Task: estimate the SevenNet-0+D3(BJ) (machine-learned potential) result for ordered Hf0.5Zr0.5Ge0.5Sn0.5O4 (I-4, tetragonal) (remark: doubtful: the cell is unstable against strain in DFT).
Answer: elastic stiffness coefficient c11 173.0 GPa, elastic stiffness coefficient c12 359.9 GPa, elastic stiffness coefficient c13 126.6 GPa, elastic stiffness coefficient c33 306.1 GPa and elastic stiffness coefficient c44 17.71 GPa

Task: estimate the PET-OMAD-S (machine-learned potential) result for Ta4GeC3 (P-43m, cubic).
Answer: elastic stiffness coefficient c11 257.3 GPa, elastic stiffness coefficient c12 148.2 GPa and elastic stiffness coefficient c44 -32.56 GPa

Q: What does PET-OMat-S (machine-learned potential) give for NiAu2InSn (P3m1)?
A: The elastic stiffness coefficient c11 is 78.74 GPa, the elastic stiffness coefficient c12 is 93.31 GPa, the elastic stiffness coefficient c13 is 54.88 GPa, the elastic stiffness coefficient c33 is 95.13 GPa and the elastic stiffness coefficient c44 is 10.02 GPa.

Task: estimate the PET-OMAD-S (machine-learned potential) result for Cd2LiGe (F-43m).
Answer: elastic stiffness coefficient c11 48.17 GPa, elastic stiffness coefficient c12 57.80 GPa and elastic stiffness coefficient c44 8.40 GPa

Q: What does SevenNet-l3i5 (machine-learned potential) give for Cs2Zn3N2O (P6/mmm)?
A: The elastic stiffness coefficient c11 is 50.91 GPa, the elastic stiffness coefficient c12 is 82.81 GPa, the elastic stiffness coefficient c13 is -1.63 GPa, the elastic stiffness coefficient c33 is 21.67 GPa and the elastic stiffness coefficient c44 is 1.93 GPa.

Q: What does PET-OMAD-S (machine-learned potential) give for Rb3La2P3 (R-3m, rhombohedral)?
A: The elastic stiffness coefficient c11 is 30.10 GPa, the elastic stiffness coefficient c12 is 14.84 GPa, the elastic stiffness coefficient c13 is 7.87 GPa, the elastic stiffness coefficient c33 is 25.94 GPa and the elastic stiffness coefficient c44 is -1.13 GPa.

Q: What does EAM (force field) give for Cu5Co4Ni (P4/mmm, tetragonal) (remark: doubtful: it relaxed to a cell whose proportions differ from the given one's by over 8%)?
A: The elastic stiffness coefficient c11 is 110.5 GPa, the elastic stiffness coefficient c12 is 149.6 GPa, the elastic stiffness coefficient c13 is 108.9 GPa, the elastic stiffness coefficient c33 is 156.7 GPa and the elastic stiffness coefficient c44 is 82.58 GPa.

Q: What does MACE-MPA-0 (machine-learned potential) give for InPb (Pm-3m, cubic)?
A: The elastic stiffness coefficient c11 is 34.07 GPa, the elastic stiffness coefficient c12 is 36.71 GPa and the elastic stiffness coefficient c44 is 10.26 GPa.

Task: estimate the CHGNet 0.3.0 (machine-learned potential) result for La2FeBiO6 (R-3) (remark: not the ground state).
Answer: elastic stiffness coefficient c11 172.1 GPa, elastic stiffness coefficient c12 94.90 GPa, elastic stiffness coefficient c13 54.00 GPa, elastic stiffness coefficient c33 131.9 GPa and elastic stiffness coefficient c44 2.13 GPa

Task: estimate the PET-OMAD-S (machine-learned potential) result for ReCu (P4/mmm, tetragonal) (in the unit cell of TaCu).
Answer: elastic stiffness coefficient c11 171.0 GPa, elastic stiffness coefficient c12 174.8 GPa, elastic stiffness coefficient c13 178.5 GPa, elastic stiffness coefficient c33 169.1 GPa and elastic stiffness coefficient c44 119.2 GPa

Q: What does PBEsol give for spinel Sn3N4 (Fd-3m) (remark: doubtful)?
A: The elastic stiffness coefficient c11 is 263.5 GPa, the elastic stiffness coefficient c12 is 133.1 GPa, the Hill-averaged Poisson ratio is 0.265 and the polycrystalline longitudinal elastic wave velocity vl is 6.448 km/s.

Task: estimate the PET-OMat-S (machine-learned potential) result for In4BP3As2 (R3m, rhombohedral).
Answer: elastic stiffness coefficient c11 64.70 GPa, elastic stiffness coefficient c12 65.52 GPa, elastic stiffness coefficient c13 35.99 GPa, elastic stiffness coefficient c33 131.7 GPa and elastic stiffness coefficient c44 26.18 GPa

Q: What does PBEsol give for AlMn (Pm-3m) (remark: doubtful: the cell is unstable against strain in DFT)?
A: The elastic stiffness coefficient c11 is 149.1 GPa, the elastic stiffness coefficient c12 is 174.2 GPa and the elastic stiffness coefficient c44 is 109.2 GPa.

Q: What does PBE+D3(BJ) give for ordered Ba0.5Sr0.5O (R-3m, rhombohedral) (remark: doubtful: the cell is unstable against strain in DFT)?
A: The elastic stiffness coefficient c11 is 58.45 GPa, the elastic stiffness coefficient c12 is 20.93 GPa, the elastic stiffness coefficient c13 is 23.32 GPa, the elastic stiffness coefficient c33 is 144.3 GPa and the elastic stiffness coefficient c44 is -43.14 GPa.

Q: What does PET-OMat-S (machine-learned potential) give for W2CSi (R-3m, rhombohedral)?
A: The elastic stiffness coefficient c11 is 288.8 GPa, the elastic stiffness coefficient c12 is 169.8 GPa, the elastic stiffness coefficient c13 is 221.9 GPa, the elastic stiffness coefficient c33 is 348.4 GPa and the elastic stiffness coefficient c44 is 11.68 GPa.

Task: estimate the PET-OMat-S (machine-learned potential) result for Cd3Al (P-6m2).
Answer: elastic stiffness coefficient c11 72.49 GPa, elastic stiffness coefficient c12 43.72 GPa, elastic stiffness coefficient c13 31.12 GPa, elastic stiffness coefficient c33 57.45 GPa and elastic stiffness coefficient c44 -2.13 GPa

Q: What does SevenNet-0 (machine-learned potential) give for HfNbCr2Mo4 (P4/mmm)?
A: The elastic stiffness coefficient c11 is 189.6 GPa, the elastic stiffness coefficient c12 is 167.7 GPa, the elastic stiffness coefficient c13 is 151.1 GPa, the elastic stiffness coefficient c33 is 210.5 GPa and the elastic stiffness coefficient c44 is -10.25 GPa.

Q: What does LDA give for InAg3Li4S4 (P-43m, cubic) (remark: doubtful: the cell is unstable against strain in DFT)?
A: The elastic stiffness coefficient c11 is 80.47 GPa, the elastic stiffness coefficient c12 is 47.28 GPa and the elastic stiffness coefficient c44 is -11.16 GPa.

Task: estimate the GFN1-xTB (tight binding) result for fluorite-type NiSi2.
Answer: elastic stiffness coefficient c11 96.72 GPa, elastic stiffness coefficient c12 97.43 GPa and elastic stiffness coefficient c44 18.15 GPa

Q: What does MACE-MPA-0 (machine-learned potential) give for ReZn (Pm-3m) (on the lattice of MnZn)?
A: The elastic stiffness coefficient c11 is 198.8 GPa, the elastic stiffness coefficient c12 is 269.2 GPa and the elastic stiffness coefficient c44 is 128.6 GPa.

Q: What does MACE-MPA-0 (machine-learned potential) give for PbHgSeTe (R3m, rhombohedral)?
A: The elastic stiffness coefficient c11 is -15.22 GPa, the elastic stiffness coefficient c12 is 40.44 GPa, the elastic stiffness coefficient c13 is 0.66 GPa, the elastic stiffness coefficient c33 is 25.95 GPa and the elastic stiffness coefficient c44 is -43.59 GPa.

Q: What does PET-OMat-S (machine-learned potential) give for MgCuPBr (P4/mmm)?
A: The elastic stiffness coefficient c11 is 63.13 GPa, the elastic stiffness coefficient c12 is 89.64 GPa, the elastic stiffness coefficient c13 is 42.32 GPa, the elastic stiffness coefficient c33 is 138.4 GPa and the elastic stiffness coefficient c44 is 30.00 GPa.

Q: What does MACE-MPA-0 (machine-learned potential) give for TiTaRuCu (F-43m, cubic)?
A: The elastic stiffness coefficient c11 is 177.3 GPa, the elastic stiffness coefficient c12 is 188.6 GPa and the elastic stiffness coefficient c44 is 58.38 GPa.

Q: What does EAM (force field) give for PtCoAl4 (I422, tetragonal) (remark: doubtful: it relaxed to a cell whose proportions differ from the given one's by over 8%)?
A: The elastic stiffness coefficient c11 is 60.18 GPa, the elastic stiffness coefficient c12 is 60.07 GPa, the elastic stiffness coefficient c13 is 46.59 GPa, the elastic stiffness coefficient c33 is 132.0 GPa and the elastic stiffness coefficient c44 is 12.16 GPa.

As measured, Sn (Fd-3m) has a C11 of 69.1 GPa (α (diamond cubic)), a C12 of 29.3 GPa (semiconducting form) and a C44 of 36.2 GPa (gray tin, 300 K).
Q: What does CHGNet 0.3.0 (machine-learned potential) give for alpha-Sn (Fd-3m)?
A: The elastic stiffness coefficient c11 is 38.13 GPa, the elastic stiffness coefficient c12 is 44.75 GPa and the elastic stiffness coefficient c44 is -9.76 GPa.

Q: What does PET-OMat-S (machine-learned potential) give for Fe2CoSi (P4/mmm, tetragonal) (remark: doubtful: the cell is unstable against strain in DFT)?
A: The elastic stiffness coefficient c11 is 171.3 GPa, the elastic stiffness coefficient c12 is 197.4 GPa, the elastic stiffness coefficient c13 is 152.4 GPa, the elastic stiffness coefficient c33 is 270.6 GPa and the elastic stiffness coefficient c44 is 96.29 GPa.

Q: What does SevenNet-l3i5 (machine-learned potential) give for V2Ag4GaSi (R-3m, rhombohedral)?
A: The elastic stiffness coefficient c11 is 150.1 GPa, the elastic stiffness coefficient c12 is 123.1 GPa, the elastic stiffness coefficient c13 is 101.7 GPa, the elastic stiffness coefficient c33 is 157.1 GPa and the elastic stiffness coefficient c44 is 4.10 GPa.

Task: estimate the PBE result for IrSi (Pm-3m, cubic) (remark: doubtful: the cell is unstable against strain in DFT).
Answer: elastic stiffness coefficient c11 109.8 GPa, elastic stiffness coefficient c12 319.2 GPa and elastic stiffness coefficient c44 84.59 GPa

Task: estimate the PET-OMat-S (machine-learned potential) result for SnGeN2 (R3m).
Answer: elastic stiffness coefficient c11 206.5 GPa, elastic stiffness coefficient c12 63.83 GPa, elastic stiffness coefficient c13 -1.20 GPa, elastic stiffness coefficient c33 -0.35 GPa and elastic stiffness coefficient c44 -0.13 GPa

Q: What does PBEsol+D4 give for KNa2CuO2 (I4mm, tetragonal)?
A: The elastic stiffness coefficient c11 is 78.43 GPa, the elastic stiffness coefficient c12 is 14.65 GPa, the elastic stiffness coefficient c13 is 36.28 GPa, the elastic stiffness coefficient c33 is 50.09 GPa and the elastic stiffness coefficient c44 is -1.03 GPa.

Task: estimate the MACE-MPA-0 (machine-learned potential) result for CoNi (Pm-3m, cubic) (remark: doubtful: the cell is unstable against strain in DFT).
Answer: elastic stiffness coefficient c11 165.6 GPa, elastic stiffness coefficient c12 226.0 GPa and elastic stiffness coefficient c44 158.7 GPa

Task: estimate the PET-OMAD-S (machine-learned potential) result for InBN2 (P3m1, trigonal) (remark: doubtful: the cell is unstable against strain in DFT).
Answer: elastic stiffness coefficient c11 97.77 GPa, elastic stiffness coefficient c12 248.5 GPa, elastic stiffness coefficient c13 110.1 GPa, elastic stiffness coefficient c33 547.2 GPa and elastic stiffness coefficient c44 62.77 GPa